| Crystal | Symmetry | System | Theory | Remark | Result |
|---|---|---|---|---|---|
| GaInO$_{4}$Zn | P2/m | hydrogen-vacancy pair (H$_{i}$–V$_{Ga}$), ordered cation arrangement, most stable geometry at each charge q | DFT-HSE06 | not checked against measurements | shift of the defect formation energy on -1.5% hydrostatic volume change, q = -2, Fermi level pinned at the valence band maximum 11 meV; shift of the defect formation energy on +1.5% hydrostatic volume change, q = -2, Fermi level pinned at the valence band maximum -45 meV; change in defect formation energy at -2% biaxial strain in the (001) plane for charge state -2, with the Fermi level at the VBM 294 meV; change in defect formation energy at +2% biaxial strain in the (001) plane for charge state -2, with the Fermi level at the VBM -400 meV; change in defect formation energy at -1% strain under uniaxial stress along [100], charge state -2, Fermi level at the VBM 26 meV; change in defect formation energy at +1% strain under uniaxial stress along [100], charge state -2, Fermi level at the VBM -35 meV |
| zinc blende AlAs | - | aluminum-on-arsenic antisite (Al$_{As}$), ground-state configuration in each charge state | DFT-HSE06 | not checked against measurements | shift of the defect formation energy on -1.5% hydrostatic volume change, q = +1, Fermi level pinned at the valence band maximum 77 meV; shift of the defect formation energy on +1.5% hydrostatic volume change, q = +1, Fermi level pinned at the valence band maximum -76 meV; formation energy relative to the unstrained crystal at -2% biaxial strain in the (001) plane, most stable orientation, defect charge +1, Fermi energy at the valence band edge 163 meV; formation energy relative to the unstrained crystal at +2% biaxial strain in the (001) plane, most stable orientation, defect charge +1, Fermi energy at the valence band edge 3 meV; ΔE$_{form}$ (-1% strain, uniaxial stress ∥ [110], q = +1, E$_{F}$ at VBM, most stable orientation) 85 meV; ΔE$_{form}$ (+1% strain, uniaxial stress ∥ [110], q = +1, E$_{F}$ at VBM, most stable orientation) 2 meV |
| w-AlN | - | nickel replacing aluminum (Ni$_{Al}$), ground-state configuration in each charge state | DFT-HSE06 | not checked against measurements | shift of the defect formation energy on -1.5% hydrostatic volume change, q = -1, Fermi level pinned at the valence band maximum 75 meV; shift of the defect formation energy on +1.5% hydrostatic volume change, q = -1, Fermi level pinned at the valence band maximum -76 meV; change in defect formation energy at -2% biaxial strain in the (001) plane for charge state -1, with the Fermi level at the VBM 347 meV; change in defect formation energy at +2% biaxial strain in the (001) plane for charge state -1, with the Fermi level at the VBM -386 meV; ΔE$_{form}$ (-1% strain, uniaxial stress ∥ [100], q = -1, E$_{F}$ at VBM, most stable orientation) 54 meV; ΔE$_{form}$ (+1% strain, uniaxial stress ∥ [100], q = -1, E$_{F}$ at VBM, most stable orientation) -85 meV |
| α-MoSi$_{2}$ | I4/mmm | niobium replacing molybdenum (Nb$_{Mo}$) | DFT-PBEsol | not checked against measurements | hydrostatic strain-induced shift in formation energy at ΔV/V = -1.5% 64 meV; hydrostatic strain-induced shift in formation energy at ΔV/V = +1.5% -62 meV; strain-induced change in formation energy, (001) biaxial strain of -2% 69 meV; strain-induced change in formation energy, (001) biaxial strain of +2% -56 meV; ΔE^f (σ ∥ [100], ε = -1%) 8 meV; ΔE^f (σ ∥ [100], ε = +1%) -14 meV |
| monoclinic HfO$_{2}$ | - | gold replacing hafnium (Au$_{Hf}$), ground-state configuration in each charge state | DFT-HSE06 | the supercell may bias an open shell's anisotropy; not checked against measurements | shift of the defect formation energy on -1.5% hydrostatic volume change, q = +2, Fermi level pinned at the valence band maximum -4 meV; shift of the defect formation energy on +1.5% hydrostatic volume change, q = +2, Fermi level pinned at the valence band maximum -40 meV; change in defect formation energy at -2% biaxial strain in the (001) plane for charge state +2, with the Fermi level at the VBM -283 meV; change in defect formation energy at +2% biaxial strain in the (001) plane for charge state +2, with the Fermi level at the VBM 77 meV; change in defect formation energy at -1% strain under uniaxial stress along [100], charge state +2, Fermi level at the VBM -67 meV; change in defect formation energy at +1% strain under uniaxial stress along [100], charge state +2, Fermi level at the VBM 56 meV |
| 4H-CSi | - | phosphorus-oxygen pair (P$_{C}$–O$_{C}$), ground-state configuration in each charge state | DFT-HSE06 | the pair may not be bound; not checked against measurements | shift of the defect formation energy on -1.5% hydrostatic volume change, q = +3, Fermi level pinned at the valence band maximum 247 meV; shift of the defect formation energy on +1.5% hydrostatic volume change, q = +3, Fermi level pinned at the valence band maximum -246 meV; change in defect formation energy at -2% biaxial strain in the (001) plane for charge state +3, with the Fermi level at the VBM 883 meV; change in defect formation energy at +2% biaxial strain in the (001) plane for charge state +3, with the Fermi level at the VBM -446 meV; ΔE$_{form}$ (-1% strain, uniaxial stress ∥ [100], q = +3, E$_{F}$ at VBM, most stable orientation) 304 meV; ΔE$_{form}$ (+1% strain, uniaxial stress ∥ [100], q = +3, E$_{F}$ at VBM, most stable orientation) -53 meV |
| alpha-GaN | - | copper replacing gallium (Cu$_{Ga}$), ground-state configuration in each charge state | DFT-HSE06 | not checked against measurements | shift of the defect formation energy on -1.5% hydrostatic volume change, q = +1, Fermi level pinned at the valence band maximum 11 meV; shift of the defect formation energy on +1.5% hydrostatic volume change, q = +1, Fermi level pinned at the valence band maximum -13 meV; change in defect formation energy at -2% biaxial strain in the (001) plane for charge state +1, with the Fermi level at the VBM 67 meV; change in defect formation energy at +2% biaxial strain in the (001) plane for charge state +1, with the Fermi level at the VBM 40 meV; ΔE$_{form}$ (-1% strain, uniaxial stress ∥ [100], q = +1, E$_{F}$ at VBM, most stable orientation) 50 meV; ΔE$_{form}$ (+1% strain, uniaxial stress ∥ [100], q = +1, E$_{F}$ at VBM, most stable orientation) 21 meV |
| zircon-type HfO$_{4}$Si | - | antimony replacing hafnium (Sb$_{Hf}$), ground-state configuration in each charge state | DFT-HSE06 | not checked against measurements | shift of the defect formation energy on -1.5% hydrostatic volume change, q = +1, Fermi level pinned at the valence band maximum -103 meV; shift of the defect formation energy on +1.5% hydrostatic volume change, q = +1, Fermi level pinned at the valence band maximum 98 meV; change in defect formation energy at -2% biaxial strain in the (001) plane for charge state +1, with the Fermi level at the VBM -274 meV; change in defect formation energy at +2% biaxial strain in the (001) plane for charge state +1, with the Fermi level at the VBM 230 meV; change in defect formation energy at -1% strain under uniaxial stress along [100], charge state +1, Fermi level at the VBM -60 meV; change in defect formation energy at +1% strain under uniaxial stress along [100], charge state +1, Fermi level at the VBM 58 meV |